First-principles data

orthorhombic ordered In0.75Ga0.25 (Fmmm) | PBEsol | average volume per atom: 23.7 A^3/atom